When KAsP2O7 in C2/c (no spin) is calculated with r2SCAN, the formation energy is -2.11 eV/atom.
When Cd2ZnTe3 in P42/mmc is calculated with r2SCAN+rVV10, the bulk modulus is 35 GPa.
When Pb2I3Cl in Pmn21 is calculated with rev-vdW-DF2, the density is 6.41 g/cm³ and the energy above competing phases is 31 meV/atom.
We ran r2SCAN on the La₃Sr₈BaO₁₂(100) surface in P4/mmm, No. 123 and found that its surface energy is 0.52 J/m2.
We ran r2SCAN on the InPtDy(202̄1) surface in P6̄2m, No. 189 and found that its surface energy is 1.24 J/m2.
We ran r2SCAN on ZnCdS₄ in P2₁/c, No. 14 and found that its volume is 19.3 Å³/atom.
We ran Boltzmann equation in r2SCAN on MgBiO₃ in R3, No. 146 and found that its share of the lattice thermal conductivity that is tunnelling between modes at 300 K by the Boltzmann equation in r2SCAN is 11.81 %, its ratio of the best direction's lattice thermal conductivity to the worst's at 300 K by the Boltzmann equation in r2SCAN is 1.03, its lattice thermal conductivity in its worst direction at 300 K by the Boltzmann equation in r2SCAN is 3.50 W/(m K), its mean width of the phonons, as a share of their frequency, at 300 K by the Boltzmann equation in r2SCAN is 3.07 % and its mean lattice thermal conductivity in r2SCAN at 300 K is 3.54 W/(m K).
We ran phonons alone in r2SCAN, at 300 K on GaCu₂MgLi₃Si in P4̄m2, No. 115 (spin-orbit: if heavy) and found that its phonon-limited resistivity at 300 K is 7.88 μΩ cm and its mean free path of electrons at 300 K in r2SCAN, with any correction for spin-orbit coupling is 17.1 nm.
We ran r2SCAN on Pb₃TlCa₄ in P4/mmm, No. 123 and found that its formation energy is -0.62 eV/atom.
When TiCs₄O₄ in P1̄, No. 2 is calculated with r2SCAN, the density is 4.65 g/cm³, the energy above competing phases is -29 meV/atom and the cohesive energy is 4.30 eV/atom.
When Th₈Al₁₂La₆CaNaSi₁₂O₂₀ in R3̄m, No. 166 is calculated with r2SCAN, the density is 5.70 g/cm³, the energy above competing phases is 60 meV/atom, the cohesive energy is 6.09 eV/atom and the states at Fermi level is 0.05 per eV per atom.
When 2H-TaS₂ is calculated with Meep, on r2SCAN+rVV10, the wire-grid extinction ratio at 365 nm is 17.2 dB and the wire-grid transmittance at 365 nm is 73 %.